Simulation summary

Compound & Space group & Case & Theory & Remark & Result \\
\hline
Si & - & point defect $\mathrm{N_{Si}}$, total magnetization (μB): 0 for q = +1, 1 for q = 0 & r²SCAN & other motions may carry the capture; the carrier changes its orbital on the way; from an extrapolated curve; such barriers missed their lab check, and real ones can be far lower & Marcus activation energy for electron capture by the defect in charge state +1 0.04 eV \\
a-InGaZnO (In:Ga:Zn = 2:2:1) & - & O atom (bonded to 3 In at 2.04 to 2.13 Å), defect-free quenched configuration #4 & LAK on r²SCAN geometries & such values missed their lab check; a learned potential made the glass & ¹⁷O quadrupole coupling constant (C_Q) 3.62 MHz \\
Ir(111)-(2×2)-O (θ = 1/4, fcc sites) & - & Al atom (bonded to O and 2 C, and to O of the surface) of intact adsorbed AlMe2(OiPr), surface coverage 0.98 nm⁻² & PBEsol ΔSCF on r²SCAN+rVV10 geometries & not checked against measurements; at best metastable, as a reacted form is lower & core-level Al 2p3/2 binding-energy shift (relative to Al bonded to O and 2 C in gaseous AlMe2(OiPr), after adding the adsorbate-free surface's work function) -1.33 eV \\
clean W(110) & - & reaction Mo(CO)6 → Mo(CO)6* (between the inhibitors) at a full inhibitor layer of butyl(dimethylamino)dimethylsilane (bound by SiMe2(nBu)(NMe2) → SiC8H20N* + ½ H2; 2.0 per nm²), at a gas pressure of 10 Pa, in a 1.48 nm² simulation cell & transition-state theory on optB88-vdW//r²SCAN+rVV10 & not checked against measurements; from a constrained structure, not a true saddle; the inhibitors move aside, over an unknown barrier; the top may be a constrained point on the way into the layer; with estimated vibrations & Arrhenius activation energy for reaction from the adsorbed state (250 °C) 1.87 eV; log10[k(250 °C)/s⁻¹] for the adsorbed precursor state reacting -7.6; log10(k$_{rev}$/s⁻¹) at 250 °C -27.0; log10 of the reactive sticking coefficient at 250 °C -18.1 \\
gas-phase dissociative ionization e⁻ + C2HF3 → CF2=CH + F⁺ + 2 e⁻ & - & parent molecule: trifluoroethylene & CCSD(T)//ωB97X-D3(BJ) & - & thermochemical reaction threshold ΔE(0 K) 22.44 eV \\
surface-fluorinated (-111)-oriented monoclinic HfO$_2$ (fluorine areal density 18.3 nm⁻²) & - & O atom (bonded to Ru, and to Hf of the surface) of intact adsorbed RuO4, surface coverage 0.76 nm⁻² & r²SCAN ΔSCF on r²SCAN+rVV10 geometries & not checked against measurements; the surface is metastable, as it has a lower form; a bond of the surface opens & O 1s XPS shift due to initial-state effects, relative to Ru-bound O in RuO$_4$ vapor 1.01 eV \\
Al_Hf–V_O pair at the 180° domain wall lying in the (010) plane of the polar o-phase (Pca2₁) of HfO$_2$ & - & tetragonal mode flipped at the wall with zero polar-layer shift (local Pbca stacking), total defect charge +1, sites (0, 0, 0) and (0.25, -0.25, 0.25) of the nonpolar prototype cell, 3-fold O site, areal pair density 1/(53 Å²) & HSE06 on r²SCAN+rVV10 geometries & not checked against measurements; uncorrected for its images' field, which can attract the wall & binding energy of the defect to the domain wall, positive for attraction -0.004 eV; magnitude of ΔE between the domains on either side of the wall 0.345 eV \\
Rh$_{65}$O$_{35}$ (amorphous) & - & liquid-quenched & GGA-PBEsol & a learned potential made the glass & dens. 9.77 g/cm^3 \\
polar orthorhombic HfO$_2$ containing Zr on 75% of the cation sites in a planar arrangement, adjacent cation planes normal to the a axis being filled in turn & - & unstrained Zr$_{24}$Hf$_8$O$_{64}$ supercell & r²SCAN+rVV10 & - & volume per cation 33.69 Å³; mean polar shift of the anions from ideal fluorite positions 0.288 Å \\
reaction NiCl$_2$(py)(g) + e⁻ → NiCl(py)(g) + Cl⁻(g) & - & py: pyridine & PBE0-D3(BJ)//ωB97X-D3(BJ) & not checked against measurements & thermochemical reaction threshold ΔE(0 K) -0.10 eV \\
a-InGaZnO (In:Ga:Zn = 1:3:6) & - & In atom (bonded to 6 O; 3.50 Å from the defect) at interstitial H (charge -1; as H on metal; nearest metals Ga at 1.7 Å, Zn at 1.8 Å, Ga at 2.2 Å, Ga at 2.6 Å and In at 3.5 Å) & r²SCAN & such values missed their lab check, which had only other elements; a learned potential made the glass; usually not the lowest form at this charge & ¹¹⁵In NQCC (C_Q) -300 MHz; electric-field-gradient (EFG) asymmetry η 0.25 \\
the reaction SiClCH3* → CH3* + SiCl* on Si-terminated NiSi2(111) & - & - & rev-vdW-DF2 & - & r(C···Si) of the scissile bond in the transition structure 2.22 Å; magnitude of the imaginary frequency at the transition state in the rigid-slab approximation 313 cm⁻¹; net QTAIM charge on the adsorbate in the transition state -0.23 e; ΔE$_{ZPE}$‡ for the forward reaction -0.05 eV \\
α-cristobalite SiO$_2$(101) at a hydroxyl coverage of 4.9 nm⁻² (one OH per silanol Si) & - & reaction O-AlCl2* + OH → O-AlCl(OH)* + Cl (ligand's substitution by a radical; following O-H* + AlCl3 → O-AlCl2* + HCl; the grafted Al is bonded to one O and one OH of the surface), lateral cell size 1.63 nm² & r²SCAN+rVV10 & - & zero-point correction to E$_{TS}$ − E(separated reactants) 0.12 eV; ΔZPVE from isolated reactants to isolated products 0.11 eV \\
vacancy-compensated Be-doped zinc-blende Al$_{0.67}$Sc$_{0.33}$N (18.8% of cation sites substituted, 6.25% of N sites vacant) & - & σ = 0, single SQS configuration, Al$_{23}$Sc$_{16}$Be$_9$N$_{45}$ & DFT-LDA & not checked against measurements & energy difference from the wurtzite phase, E − E$_{wurtzite}$ 108.7 meV per formula unit \\
gaseous FeF(CO)3 & - & name: tricarbonylfluoroiron & PBE0-D3(BJ)//ωB97X-D3(BJ) & a ground state's spin is unsure & electronic energy of the doublet relative to the quartet 0.14 eV \\
gaseous GeH3(NCO) & - & name: (isocyanato)germane & CCSD(T)//ωB97X-D3(BJ) & not checked against measurements & vertical IE 10.84 eV; adiabatic ionization potential 10.48 eV; AEA -0.05 eV; vertical detachment energy (VDE) of the anion 2.16 eV \\
clean InN (10-10) facet & - & reaction Be (adatom) + In (top layer) → Be (top layer) + In (adatom) (an adatom's exchange into the top layer), lateral cell area of 1.61 nm² & HSE06-D3(BJ)//r²SCAN+rVV10 & not checked against measurements; a carrier lies partly on the slab's underside; its electronic state is in doubt & activation energy 0.64 eV \\
a-InGaZnO (In:Ga:Zn = 4:2:3) & - & Ga atom (bonded to 4 O at 1.83 to 1.90 Å) (the lower in coupling of 2 such), defect-free quenched configuration #3 & r²SCAN & such values missed their lab check; a learned potential made the glass; the sign means little, as η is near 1 & C_Q(⁷¹Ga) 8.4 MHz; electric-field-gradient (EFG) asymmetry η 1 \\
the gas-phase ion-pair formation e⁻ + GeI → Ge⁺ + I⁻ + e⁻ & - & - & r²SCAN-D4//ωB97X-D3(BJ) & not checked against measurements & thermochemical reaction threshold ΔE(0 K) 7.97 eV \\
gas-phase dissociative electron attachment e⁻ + nPrCHO → CH2CH2CHO + CH3⁻ & - & parent molecule: butanal & PBE0-D3(BJ)//ωB97X-D3(BJ) & not checked against measurements & thermochemical reaction threshold ΔE(0 K) 3.75 eV \\
α-Al$_2$O$_3$ & R-3c & $\mathrm{Si_{Al}}$–$\mathrm{Vac_{O}}$, charge -2, spin 1/2, about C1 symmetry, nucleus: Al with 5 O at 1.79 to 2.16 Å, 2.33 Å from the atom with the most spin & HSE & - & ²⁷Al quadrupolar coupling constant -15.0 MHz; EFG asymmetry (V$_{xx}$ − V$_{yy}$)/V$_{zz}$ 0.53; Voronoi spin population of the atom 0.051 electrons; spin-up minus spin-down s occupation in the atom's PAW sphere 0.012 electrons; p contribution to the site's PAW-sphere spin magnetisation 0.012 electrons; d-orbital spin population in the atom's PAW sphere 0.004 electrons \\
SiH$_2$F/TaSi$_2$(10-12) (Si-terminated) & - & - & r²SCAN+rVV10//rev-vdW-DF2 & the same calculation in rev-vdW-DF2 missed its lab check & formation energy taking HF(g), SiH$_4$(g) and H$_2$(g) as reference states -2.12 eV \\
clean Si0.75Ge0.25(001)-2×1 & - & band of the umbrella of SiH3 bonded to Si (one mode per cell) at the reacting site after the step SiH4(g) → SiH3* + H* (at the two atoms of one dimer (bare Si and bare Si)), 2.4 nm² cell & rev-vdW-DF2 & not checked against measurements; the product may have lower forms & infrared intensity I$_⊥$ (per cell, field perpendicular to the surface plane) 100 km/mol \\
Ir atom inserted into amorphous HfSiO$_4$ & - & charge state q = -1, electron chemical potential at midgap, average over the cells' most stable sites & r²SCAN & not checked against measurements; a learned potential made the glass & formation energy with μ_Ir = E(bulk Ir) 3.89 eV; formation energy with μ_Ir set to the energy of an isolated Ir atom -3.21 eV \\
wurtzite CoO(0001) with 5.7 bridging OH per nm² (a model of cobalt's native oxide) & - & reaction C5H7O2* + H* → Hacac at a full inhibitor layer of acetylacetone (enol) (bound by Hacac + OH* → C5H7O2* + H2O; 2.8 per nm²), 1.40 nm² cell & rev-vdW-DF2//r²SCAN+rVV10 & r2SCAN+rVV10 missed its lab check on layers' densities and losses; this method nearly closes the oxide's gap & activation barrier 1.35 eV; reaction energy ΔE, products in the adsorbed state 0.92 eV; reaction energy to the separated products 1.87 eV; desorption energy of the gaseous by-product 0.95 eV \\
gaseous Cu(hfac)(vtms) & - & hfac: hexafluoroacetylacetonate, vtms: vinyltrimethylsilane, SiC5H12 & PBE0-D3(BJ) & - & shortest center-to-ligand Cu-C bond length 1.976 Å; longest Cu-C bond length from the central atom to a ligand 1.982 Å; Cu-L bond length (L = O donor atom, central Cu) 1.941 Å; partial charge on the central Cu from intrinsic atomic orbitals 0.91 e; Bader partial charge on the central copper atom 0.77 e \\
gas-phase reaction Se(OMe)2 + H2O → Se(OH)(OMe) + MeOH & - & - & ωB97M(2)//PBE0-D3(BJ) & not checked against measurements & heat of reaction at 298 K (ΔH, negative if exothermic) 15.8 kJ mol⁻¹ \\
aqueous conversion of [Cu(C2H3N3)2(H2O)3]²⁺ (square pyramidal, doublet, ligand bound by 2 ring N, protonated at ring N ×2) to [Cu(C2H3N3)2(H2O)4]²⁺ (octahedral, doublet, ligand bound by 2 ring N, protonated at ring N ×2) & - & balanced by liquid water; ligand, in any protonation state: 1,2,4-triazole & ωB97M-V/SMD//B3LYP-D4 with 12 explicit outer waters and a learned potential's vibrations & not checked against measurements; unsure by about 10 kJ/mol & ΔG°(25 °C) 11.0 kJ mol⁻¹ \\
amorphous In-Zn oxide (In:Zn = 1:3) & - & Zn atom (with a share of the trapped electrons; neighbours O at 2.01, 2.01 and 2.12 Å; nearest metal Zn at 2.44 Å; 4.29 Å from the defect) at interstitial H (charge -1; as a hydroxyl; nearest metals Zn at 2.2 Å, Zn at 2.4 Å, Zn at 2.4 Å, In at 2.6 Å and Zn at 2.7 Å) & HSE06 ΔSCF on r²SCAN geometries & not checked against measurements; a learned potential made the glass; it may ionize in a larger cell; metals trap two of the electrons, and in HSE06 such forms are almost never as stable as charge +1; includes a lasting rearrangement of the glass; without the cell's charged background, about 0.2 eV higher per unit of positive charge & core-electron binding energy shift ΔCEBE of Zn 2p from the Zn mean in the defect-free film -0.06 eV \\
O vacancy near the SiO$_2$/polar-GaN interfaces & - & depth 2.5 Å in a-SiO$_2$ from interface 1 with the Ga face (0001) of GaN, site with 2 Si neighbours & HSE & one site in one model; a lower state of another sort isn't counted; the defect moves or rebonds away from this site; a charge may be bound only by the small cell; this method missed its lab check; includes rebonding & mass-weighted displacement ΔQ between charge states +2 and 0 9.4 amu^½ Å \\
pristine CoSi$_2$(111) terminated by a complete Si–Co–Si triple layer & - & C atom (bonded to F and 2 C; one of 2 alike) of intact adsorbed hexafluorobutadiene, surface coverage 0.91 nm⁻² & r²SCAN ΔSCF on r²SCAN+rVV10 geometries & not checked against measurements; at best metastable, as a reacted form is lower & core-level C 1s binding-energy shift (relative to C bonded to 2 C and F in gaseous C4F6, after adding the adsorbate-free surface's work function) -2.71 eV; initial-state part of the C 1s shift (relative to C bonded to 2 C and F in gaseous C4F6, after adding the adsorbate-free surface's work function) 0.04 eV; final-state (screening) part of the C 1s shift (relative to C bonded to 2 C and F in gaseous C4F6, after adding the adsorbate-free surface's work function) -2.75 eV \\
amorphous Ta2O5 with 4.7 OH per nm² & - & tetrakis(dimethylamido)hafnium adsorbed, 1.27 nm² cell & ωB97M-V//r²SCAN+rVV10 & not checked against measurements; one patch of a glass that a learned potential made; the slab has a lower form & molecular adsorption energy, E(surface + molecule) − E(surface) − E(molecule) -2.30 eV \\